DFT results

isolated neutral C–Mo atom pair, lowest potential curve found, separated-atom asymptote set to zero / scalar-relativistic PBE0 (remark: not checked against measurements) / pair potential V(r) at r = 1.5 Å -4.004 eV
α-PbO2-structured TiO2 with 1 Al_Ti and 1 Ta_Ti substitutions in 16 formula units, most stable configuration found, fully relaxed cell, P1 symmetry / r²SCAN+rVV10 (remark: not checked against measurements; the α-PbO2-type cell's phonons weren't tested) / min. lattice const. 4.535 Å / median of the lattice constants a, b and c 4.887 Å / longest cell parameter 5.492 Å / V_f.u. 30.43 Å^3 / greatest distance of any atom from its ideal site 0.11 Å
a-InGaZnO (In:Ga:Zn = 5:1:6), In atom (neighbours O at 2.09, 2.14, 2.16, 2.22 and 2.24 Å; nearest metal In at 3.30 Å; 4.43 Å from the defect) at an O vacancy (charge +1; the missing O was bonded to 1 In, 1 Ga and 1 Zn; nearest metals Zn at 1.7 Å, Ga at 1.9 Å, In at 2.7 Å, Zn at 3.3 Å and Zn at 3.3 Å) / DFT-r2SCAN (remark: a learned potential made the glass; it may ionize in a larger cell; this form is never the stable one in HSE06) / s-channel spin population in the atom's projector augmented-wave sphere 0.003 electrons / p spin population ρ_p inside the atom's PAW sphere 0.001 electrons / d-orbital spin population in the atom's PAW sphere 0.001 electrons
aqueous Si–N cleavage of the Si(NH2)2F-N(SiH3)2 cluster model of SiN_x with water as the reactant and H3PO4 as the promoter, microsolvated by 3 extra waters, 1 mol/L etchant, associative route / ωB97M-V/C-PCM//B3LYP-D4 (remark: this method missed its lab check; the change with temperature is unreliable; ωB97M-V's Si-N barriers are far below those from measured etch rates) / log10 of the reaction rate per bond in 1/s from the Eyring equation at 80 °C with 1 M etchant 5.9 / log10 of the reaction rate per bond in 1/s from the Eyring equation at 160 °C with 1 M etchant 5.2